Relaxed structures from a DFT study of the reaction Zn-O + CH3OH → Zn-OCH3 + H-O of one molecule with one Zn-O bond in amorphous InGaZnO4

They can include metastable forms, forms that only their symmetry keeps from distorting, and reference structures, such as a clean host or a free molecule. Many lattices were held, and may come from another functional. Learned potentials proposed many of the starting structures, and made any amorphous part.

A cell of the film after the reaction (1 C, 15 Ga, 4 H, 15 In, 61 O and 15 Zn atoms), relaxed in r2SCAN+rVV10:
111
Lattice="10.9419 -0.1545 -0.3054 -0.1543 10.8275 0.1585 -0.3011 0.157 10.7519" pbc="T T T"
Zn 7.105 0.692 0.036
In 5.259 5.401 0.132
O 7.501 9.627 0.09
C 1.493 4.417 0.29
H 2.565 4.184 0.381
Ga 10.511 6.327 0.528
O 1.972 9.481 0.478
O 8.867 7.241 0.622
Zn 5.705 8.597 0.621
In 10.302 0.982 1.094
O 3.089 1.705 1.157
O 4.084 6.994 1.163
O 1.216 7.141 1.213
H 1.166 4.782 1.265
O 4.876 10.259 1.333
Ga 3.125 10.632 1.332
O 6.463 1.836 1.402
Ga 4.815 2.652 1.429
Ga 8.524 8.804 1.602
O 10.106 9.793 1.615
O 9.462 2.871 1.677
O 10.199 5.331 2.009
O 4.784 4.433 2.113
O 6.828 8.802 2.453
In 0.764 8.803 2.553
Zn 7.845 2.437 2.655
In 2.923 6.168 2.72
In 6.1 -0.012 2.944
O 2.239 10.455 2.963
Ga 8.908 6.063 3.111
O 0.466 1.659 3.204
O 7.072 6.093 3.161
O 9.539 7.822 3.17
O 8.063 0.6 3.32
O 4.662 1.655 3.28
In 2.553 1.797 3.271
O 2.076 4.291 3.386
In -0.096 3.838 3.466
Ga 5.673 4.85 3.671
O 2.024 7.744 3.824
Ga 6.221 7.733 3.835
O 6.874 3.434 4.032
O 4.731 6.565 4.011
O 9.443 4.809 4.412
O 4.925 9.263 4.424
Zn 2.962 9.363 4.442
Zn 9.315 8.437 4.999
O 4.565 4.223 5.134
In 0.163 0.971 5.225
O 6.369 0.37 5.35
Ga 8.204 0.522 5.32
In 5.101 2.091 5.335
O 7.346 7.978 5.337
O 2.903 1.918 5.386
O 0.517 3.232 5.422
O 9.506 10.254 5.378
O 8.973 2.217 5.503
Ga 7.929 3.75 5.536
In 2.439 4.056 5.593
O 1.527 10.103 5.635
Zn 3.977 6.769 5.758
Zn 10.171 5.586 6.048
O 2.228 6.086 6.245
O 10.426 7.469 6.304
Ga 5.201 9.731 6.275
O 8.193 5.249 6.574
O 6.408 3.059 6.74
Zn 10.427 2.946 6.835
Ga 7.284 6.819 6.762
O 3.728 8.391 6.806
In 1.516 8.244 6.89
O 4.382 0.286 6.979
In 2.308 0.636 7.116
Zn 5.153 4.512 7.084
O 5.527 6.375 7.158
O 0.358 1.348 7.388
O 8.307 0.306 7.498
O 3.366 3.86 7.637
O 0.261 4.803 7.812
O 6.066 9.063 7.786
Zn 7.32 1.934 8.021
Zn 2.235 5.507 8.187
O 9.023 2.982 8.257
O 8.125 7.363 8.32
Zn 10.171 7.293 8.36
O 1.613 9.755 8.397
Ga 4.854 7.717 8.483
Zn 9.794 1.125 8.57
H -0.247 4.952 8.64
O 1.159 7.155 8.836
Zn 4.313 2.716 8.914
In 7.877 9.465 8.864
Ga 4.375 10.785 8.988
O 3.052 1.186 9.129
O 5.792 1.291 9.147
O 3.684 6.378 9.229
O 9.907 8.996 9.309
O 9.643 5.644 9.734
O 4.135 9.116 9.683
Ga 0.508 10.066 9.804
Ga 7.724 6.452 9.954
O 6.011 7.273 10.105
Zn 1.728 2.099 10.195
O 0.193 0.889 10.295
O 8.582 1.483 10.325
In 8.883 3.634 10.281
H 1.088 5.385 10.306
O 7.064 4.785 10.388
In 2.448 7.809 10.374
O 4.259 3.652 10.515
O 0.431 3.446 10.657

A cell of the film with the gas or its products, at a minimum along the reaction's path (1 C, 15 Ga, 4 H, 15 In, 61 O and 15 Zn atoms), relaxed in r2SCAN+rVV10:
111
Lattice="11.1948 -0.2622 -0.1347 -0.2633 10.8024 -0.077 -0.1299 -0.0784 10.6733" pbc="T T T"
O 1.151 3.876 0.117
O 5.031 0.5 0.179
O -0.124 9.697 0.168
O 7.804 10.142 0.223
O 3.689 6.217 0.306
O 10.246 1.738 0.367
O 3.805 2.921 0.448
O 9.428 7.506 0.428
O 7.075 2.742 0.477
Ga 3.194 7.995 0.536
Zn 8.19 6.092 0.584
Ga 0.149 7.661 0.67
Zn 6.276 8.963 0.69
Zn 8.384 1.287 0.792
Ga 5.457 6.012 0.751
Ga 9.344 9.297 0.821
Zn 2.745 4.619 0.909
In 10.607 3.896 1.104
Zn 0.376 0.778 1.16
In 3.377 1.008 1.523
O 4.538 8.728 1.515
O 6.669 7.172 1.639
O 1.721 8.029 1.636
O 5.531 4.574 1.844
O 8.651 4.728 1.935
O -0.074 6.18 2.013
Ga 7.211 3.543 2.159
O 9.809 10.22 2.349
O 1.479 1.151 2.704
O 8.236 1.788 2.684
O 2.507 4.687 2.868
Zn 9.564 6.253 2.95
O -0.05 3.29 3.05
O 3.382 10.505 3.129
In 1.607 6.661 3.309
O 8.659 7.85 3.265
Ga 4.28 8.923 3.316
Zn 10.081 1.369 3.448
O 3.705 2.357 3.381
Ga 1.799 2.934 3.521
Ga 6.888 7.349 3.499
In 4.592 4.338 3.694
Zn 1.211 10.349 3.805
O 6.569 3.568 3.89
Ga 9.806 9.211 3.97
H 8.166 4.677 4.101
O 3.31 7.573 4.145
O 5.95 8.796 4.09
O 0.32 8.598 4.182
Zn 10.519 4.212 4.313
Ga 4.119 0.976 4.644
O 8.74 5.302 4.6
O 5.999 6.131 4.612
In 7.333 1.832 4.677
O 5.863 0.408 4.823
O 10.78 0.133 4.858
O 9.284 2.708 4.88
O 0.576 5.816 4.977
O 1.345 2.965 5.339
O 2.528 0.02 5.435
O 3.664 4.735 5.516
O 8.796 9.21 5.537
In 4.225 6.789 5.939
Zn 0.447 7.597 5.955
In 6.359 9.677 6.032
O 4.102 1.914 6.225
C 9.734 2.979 6.187
In 7.194 5.258 6.173
H 10.677 2.471 6.35
H 9.886 4.056 6.322
O 8.13 0.679 6.354
Ga 9.912 -0.003 6.544
O 6.744 3.113 6.452
In 1.661 4.681 6.577
O 4.311 8.835 6.692
Ga 2.652 9.616 6.68
In 2.083 1.642 6.832
O 10.099 6.842 6.882
H 9.005 2.717 6.951
O 2.292 6.638 6.953
Ga 8.869 8.133 7.047
O 7.061 7.855 7.052
In 4.665 3.644 7.176
O 1.023 8.984 7.31
O 5.356 5.66 7.363
Ga 7.016 1.697 7.671
O 0.172 1.102 7.885
O 2.706 3.356 8.044
O 0.141 4.254 8.042
O 8.113 5.244 7.989
O 6.364 -0.065 8.081
O 2.998 0.11 8.147
O 9.368 9.643 8.069
In 10.127 5.552 8.529
Zn 6.252 6.878 8.607
Zn 1.799 7.401 8.57
O 5.783 2.762 8.801
O 8.432 1.674 8.909
In 4.397 9.959 9.037
Zn 7.846 10.434 8.957
In 10.449 2.431 9.061
In 0.809 10.236 9.077
Zn 7.475 3.924 9.398
O 0.407 6.848 9.725
O 5.488 8.296 9.655
O 2.603 8.803 9.678
Zn 2.214 2.65 9.755
O 9.395 4.218 10.023
O 6.561 5.583 10.104
O 1.784 0.886 10.549
Ga 5.282 2.212 10.482

A cell of the film after the reaction (1 C, 15 Ga, 4 H, 15 In, 61 O and 15 Zn atoms), relaxed in r2SCAN+rVV10:
111
Lattice="11.1948 -0.2622 -0.1347 -0.2633 10.8024 -0.077 -0.1299 -0.0784 10.6733" pbc="T T T"
O -0.153 9.687 0.144
O 4.936 0.583 0.163
O 1.089 3.972 0.153
O 7.72 10.168 0.203
O 3.697 6.235 0.268
O 10.16 1.817 0.364
O 3.724 2.996 0.428
O 9.367 7.515 0.437
O 7.023 2.817 0.495
Zn 8.211 6.009 0.488
Ga 3.173 7.998 0.51
Zn 6.243 8.927 0.643
Zn 8.283 1.32 0.748
Ga 5.465 6.009 0.696
Ga 0.095 7.666 0.658
Ga 9.282 9.315 0.735
Zn 2.689 4.703 0.911
Zn 0.276 0.802 1.14
In 10.543 3.971 1.107
In 3.277 1.091 1.476
O 4.504 8.766 1.486
O 6.65 7.18 1.587
O 1.698 7.997 1.588
O 5.518 4.588 1.819
O 8.604 4.8 2.025
O -0.161 6.247 2.058
Ga 7.192 3.599 2.229
O 9.76 10.309 2.215
O 1.406 1.249 2.656
O 8.139 1.824 2.658
O 2.443 4.756 2.869
Zn 9.431 6.374 2.942
O -0.12 3.406 3.078
O 3.274 10.54 3.073
In 1.54 6.736 3.327
O 8.562 8.017 3.263
Ga 4.215 8.974 3.284
Zn 9.983 1.518 3.399
O 3.627 2.404 3.354
Ga 6.815 7.407 3.442
Ga 1.727 3.008 3.517
In 4.527 4.381 3.64
Zn 1.233 10.388 3.674
Ga 9.807 9.341 3.851
O 6.489 3.588 3.963
O 0.314 8.679 4
O 5.882 8.84 4.066
O 3.26 7.633 4.153
Zn 10.455 4.344 4.319
O 5.959 6.153 4.512
Ga 4.009 1.029 4.614
In 7.267 1.763 4.643
O 10.621 0.271 4.731
O 5.731 0.417 4.764
O 9.118 2.855 4.849
O 8.961 5.632 4.823
O 0.569 5.951 5.071
O 1.291 3.022 5.341
O 2.419 0.035 5.407
O 3.627 4.723 5.472
H 9.403 6.112 5.591
O 9.466 9.001 5.658
Zn 0.164 7.844 5.843
In 7.165 4.97 5.876
In 4.215 6.766 5.902
In 6.157 9.712 6.034
C 9.676 2.921 6.137
O 4.015 1.906 6.226
H 10.594 2.344 6.181
O 8.083 0.462 6.254
O 6.648 2.934 6.411
H 9.916 3.957 6.385
Ga 9.924 -0.057 6.503
In 1.619 4.725 6.591
Ga 2.591 9.613 6.628
O 4.242 8.829 6.659
In 2.004 1.661 6.825
H 8.971 2.618 6.911
O 10.033 6.778 6.925
O 7.028 7.995 6.993
Ga 8.829 8.126 7.144
In 4.592 3.652 7.151
O 5.46 5.605 7.212
O 2.523 6.472 7.187
O 1.016 8.889 7.278
Ga 6.925 1.661 7.693
O 0.099 1.034 7.824
O 8.112 5.033 7.759
O 2.648 3.355 8.032
O 6.238 -0.043 8.077
O 2.902 0.091 8.111
O 0.077 4.145 8.079
O 9.291 9.615 8.17
In 10.062 5.468 8.522
Zn 6.148 6.914 8.47
Zn 1.738 7.368 8.574
O 5.719 2.796 8.799
O 8.358 1.61 8.878
Zn 7.705 10.355 8.922
In 10.34 2.36 9.038
In 4.288 10.002 9.07
In 0.757 10.211 9.058
Zn 7.361 3.983 9.259
O 5.445 8.338 9.578
O 0.311 6.844 9.703
O 2.53 8.824 9.678
Zn 2.101 2.743 9.752
O 6.537 5.656 9.997
O 9.233 4.327 10.085
O 1.662 0.951 10.494
Ga 5.228 2.302 10.508

A cell of the film after the gas was taken out (15 Ga, 15 In, 60 O and 15 Zn atoms), relaxed in r2SCAN+rVV10:
105
Lattice="11.1948 -0.2622 -0.1347 -0.2633 10.8024 -0.077 -0.1299 -0.0784 10.6733" pbc="T T T"
O -0.195 10.048 0.021
O 5.149 0.42 0.09
O 1.117 3.865 0.055
O 3.621 6.257 0.089
O 7.868 10.295 0.224
O 9.496 7.581 0.301
O 10.197 1.816 0.366
O 3.936 2.962 0.461
Ga 3.01 7.973 0.482
O 7.034 2.814 0.556
Ga 5.411 6.517 0.691
Ga 0.057 7.301 0.7
Zn 6.226 9.255 0.667
Ga 9.424 9.372 0.729
Zn 2.753 4.688 0.839
Zn 8.228 6.266 0.79
Zn 0.457 0.953 1.013
Zn 8.361 1.405 1.003
In 10.537 3.825 1.187
In 3.425 1.085 1.545
O 4.506 8.393 1.479
O 1.56 7.955 1.599
O 6.873 7.514 1.652
Ga 6.875 3.95 2.028
O 8.528 4.757 1.989
O 5.424 5.165 1.981
O 10.992 5.793 1.964
O 9.715 9.858 2.483
O 1.38 1.045 2.695
O 2.397 4.709 2.801
O 8.501 1.531 2.896
O 3.882 10.631 2.969
O 10.999 2.977 3.054
Ga 4.251 8.869 3.257
Zn 10.259 1.072 3.397
O 3.475 2.371 3.388
O 6.102 3.093 3.43
In 1.472 6.633 3.378
Ga 1.633 2.947 3.509
Ga 6.853 7.208 3.494
Zn 9.642 5.455 3.588
In 4.42 4.338 3.662
O 8.674 7.158 3.851
Ga 9.636 8.738 3.937
Zn 0.974 10.383 3.961
O 5.875 8.652 4.127
O 3.223 7.61 4.16
O 0.267 8.554 4.266
Ga 4.296 1.033 4.58
In 7.516 2.134 4.593
O 6.04 5.95 4.606
O 8.789 4.189 4.874
O 11.102 0.366 5.01
O 6.071 0.575 4.996
O 0.345 5.787 4.982
O 2.711 -0.039 5.259
Zn 10.51 3.527 5.34
O 1.196 3.065 5.376
O 8.748 9.479 5.419
O 3.578 4.823 5.495
In 4.27 6.818 5.921
Zn 0.43 7.577 6.01
In 6.312 9.669 5.961
O 3.999 2.063 6.086
In 7.329 5.185 6.102
O 8.652 1.441 6.274
O 6.607 3.18 6.319
Ga 10.022 0.208 6.495
In 1.669 4.785 6.561
Ga 2.658 9.644 6.608
In 2.055 1.653 6.714
O 4.322 8.855 6.751
O 2.241 6.74 6.916
O 9.996 7.003 6.874
O 7.061 7.942 7.005
Ga 8.831 8.363 6.965
In 4.64 3.704 7.171
O 5.354 5.704 7.345
O 1.022 9.08 7.284
O 10.932 3.962 7.388
Ga 7.16 1.852 7.527
O 6.546 0.041 7.916
O 0.275 1.256 7.947
O 9.345 9.87 7.939
O 2.63 3.437 7.997
O 7.996 5.338 8.029
O 3.079 0.164 8.051
In 10.032 5.605 8.42
Zn 6.394 6.824 8.588
Zn 1.771 7.489 8.563
O 5.817 2.804 8.748
O 8.406 1.893 8.923
In 4.506 9.926 8.887
In 10.435 2.548 9.008
In 0.909 10.354 9.05
Zn 8.205 -0.126 9.076
Zn 7.49 3.997 9.511
O 2.605 8.887 9.65
Zn 2.304 2.709 9.734
O 0.403 6.755 9.663
O 5.569 8.287 9.679
O 9.47 4.305 10.013
O 6.596 5.685 10.258
Ga 5.345 2.149 10.395
O 1.961 0.962 10.547

A cell of the film after the reaction (1 C, 15 Ga, 4 H, 15 In, 61 O and 15 Zn atoms), relaxed in r2SCAN+rVV10:
111
Lattice="10.9419 -0.1545 -0.3054 -0.1543 10.8275 0.1585 -0.3011 0.157 10.7519" pbc="T T T"
Zn 6.95 0.855 -0.116
O 7.34 9.784 -0.057
In 5.414 5.458 0.231
O 1.619 9.556 0.421
O 0.242 3.495 0.604
Zn 5.63 8.608 0.647
O 2.179 5.479 0.676
O 8.944 7.373 0.83
Ga 3.028 -0.001 0.853
In 10.124 1.284 0.898
O 2.892 1.88 1.291
O 4.499 7.041 1.431
Ga 8.369 9.101 1.355
O 9.864 10.124 1.441
O 6.246 1.656 1.461
Ga 4.696 2.696 1.586
O 9.04 3.041 1.617
O 4.4 9.962 1.602
O 2.026 7.715 2.045
O 4.946 4.475 2.293
In 0.514 9.089 2.343
O 6.848 8.975 2.427
In 3.123 5.648 2.495
Ga 9.052 6.588 2.551
In 0.046 3.968 2.66
Zn 7.74 2.399 2.806
In 5.859 -0.014 2.894
O 7.283 6.329 2.883
Zn 3.503 8.648 3.029
O 2.087 10.389 2.998
O 0.174 1.873 3.157
O 9.867 8.12 3.24
In 2.314 1.651 3.314
O 4.466 1.658 3.394
O 2.053 4.025 3.44
O 10.013 5.285 3.358
O 7.728 0.583 3.511
H 0.986 6.506 3.511
Ga 6.117 5.065 3.679
Ga 6.582 7.898 3.934
O 6.889 3.499 4.12
O 2.923 6.882 4.234
C 1.504 6.859 4.392
O 4.961 9.213 4.394
H 1.123 7.85 4.62
O 5.583 6.519 4.672
H 1.822 9.745 4.777
In 10.682 1.681 4.975
In 5.421 2.383 5.113
O 4.431 4.213 5.246
H 1.256 6.206 5.224
Zn 9.751 8.657 5.152
O 2.001 1.881 5.345
Zn 10.135 5.566 5.346
O 9.685 10.544 5.314
Ga 8.12 0.394 5.364
O 8.743 2.218 5.437
O 7.72 8.16 5.416
O 1.409 9.556 5.645
O 6.175 0.463 5.708
In 2.381 3.992 5.675
O 0.225 4.028 5.871
Zn 4.092 6.578 5.859
O 8.299 5.321 6.03
O 10.575 7.257 6.346
Ga 4.867 9.68 6.269
Ga 8.158 3.564 6.525
Ga 7.343 6.795 6.643
In 1.849 0.365 6.788
O 2.461 5.83 6.796
O 3.925 0.15 6.999
O 6.446 3.016 7.012
O 3.756 8.196 6.958
Zn 5.132 4.447 7.202
In 1.669 7.856 7.234
O 8.206 0.303 7.414
O 0.243 1.556 7.417
O 5.727 6.245 7.402
Zn 6.474 1.139 7.622
O 3.553 3.412 7.672
Zn 0.14 3.526 7.742
O 5.955 9.095 7.722
O 9.212 3.35 8.069
O 8.154 7.302 8.284
Zn 9.56 1.325 8.374
Zn 10.125 7.353 8.358
O 1.542 9.713 8.398
Zn 2.809 5.049 8.573
Ga 4.938 7.661 8.562
In 7.75 9.414 8.75
Ga 3.776 10.554 8.98
O 5.4 0.947 9.148
O 9.794 9.175 9.108
Zn 4.106 2.452 9.221
O 1.255 4.069 9.16
O 1.01 7.013 9.234
O 3.812 6.373 9.442
Ga 0.358 10.293 9.716
O 2.845 0.919 9.78
O 3.968 8.949 9.79
O 9.632 5.662 9.86
O 8.365 1.688 10.065
Ga 7.888 6.616 10.079
O 6.168 7.448 10.114
O 0.055 1.176 10.15
In 8.668 3.755 10.187
Ga 0.476 5.346 10.32
Zn 1.473 2.565 10.424
O 7.042 4.988 10.406
O 4.322 3.667 10.648
In 2.438 7.685 10.758

A cell of the film after the gas was taken out (15 Ga, 15 In, 60 O and 15 Zn atoms), relaxed in r2SCAN+rVV10:
105
Lattice="10.9419 -0.1545 -0.3054 -0.1543 10.8275 0.1585 -0.3011 0.157 10.7519" pbc="T T T"
Zn 6.972 0.809 -0.171
O 7.485 9.751 0.023
In 5.37 5.436 0.103
O 1.805 9.295 0.422
O 0.338 3.512 0.57
Zn 5.657 8.599 0.636
O 1.776 5.981 0.891
In 10.172 1.17 0.992
O 8.838 7.247 0.958
Ga 2.863 10.763 1.012
O 4.351 7.05 1.175
O 2.955 1.903 1.261
O 6.281 1.717 1.377
Ga 4.703 2.731 1.469
Ga 8.514 9.046 1.495
O 9.143 3.062 1.606
O 4.441 9.964 1.618
O 10.052 10.025 1.698
O 4.841 4.513 2.152
O 6.858 8.946 2.423
In 0.149 4.055 2.591
In 3.09 5.953 2.557
Zn 7.752 2.502 2.728
Ga 8.968 6.503 2.686
In 5.954 0.045 2.8
O 2.106 10.523 2.831
O 0.249 1.963 3.166
O 7.224 6.269 3.191
In 2.398 1.72 3.277
O 2.16 7.678 3.323
Zn 3.488 9.024 3.278
In 0.578 9.134 3.337
O 4.538 1.675 3.393
O 2.143 4.182 3.403
O 10.173 5.343 3.376
O 9.64 8.09 3.395
O 7.768 0.684 3.488
Ga 5.849 5.026 3.667
Ga 6.418 7.887 3.905
O 6.871 3.558 4.026
O 4.896 6.675 4.037
O 5.048 9.358 4.435
In 10.713 1.76 4.966
In 5.519 2.397 5.095
O 4.568 4.292 5.164
O 2.041 1.905 5.299
Zn 10.27 5.56 5.338
Zn 9.524 8.659 5.286
O 9.678 10.564 5.28
Ga 8.151 0.474 5.353
O 8.768 2.279 5.44
O 7.515 8.114 5.431
O 1.276 9.454 5.41
In 2.441 4.025 5.559
O 6.261 0.534 5.774
Zn 4.141 6.709 5.774
O 0.3 4.025 5.926
O 8.409 5.304 6.095
O 10.481 7.258 6.316
Ga 4.944 9.777 6.296
O 2.416 5.988 6.389
In 1.792 0.216 6.57
Ga 8.245 3.57 6.621
Ga 7.461 6.765 6.691
O 3.891 0.206 6.927
In 1.61 7.947 6.91
O 3.786 8.277 6.873
O 6.494 3.065 7.04
Zn 5.171 4.487 7.183
O 5.71 6.32 7.154
O 0.308 1.505 7.39
O 8.281 0.313 7.46
O 3.515 3.563 7.542
Zn 6.568 1.178 7.683
O 6.021 9.159 7.736
Zn 0.25 3.45 7.784
O 9.311 3.278 8.129
Zn 2.622 5.267 8.279
O 8.173 7.307 8.322
O 1.61 9.691 8.348
Zn 9.685 1.247 8.436
Zn 10.182 7.274 8.356
Ga 4.985 7.723 8.488
In 7.826 9.417 8.802
Ga 3.711 10.581 8.903
O 1.117 6.869 8.984
O 5.368 0.991 9.113
Zn 4.03 2.492 9.068
O 9.886 9.099 9.11
O 1.357 4.091 9.188
O 3.849 6.356 9.228
O 4.068 8.997 9.705
O 2.826 0.903 9.784
O 9.647 5.658 9.803
Ga 0.475 10.159 9.794
O 8.45 1.627 10.135
Ga 7.905 6.58 10.121
O 6.17 7.409 10.073
O 0.13 1.047 10.24
In 8.721 3.714 10.216
Ga 0.497 5.344 10.329
Zn 1.508 2.519 10.409
O 7.055 4.939 10.383
O 4.293 3.67 10.514
In 2.487 7.691 10.487
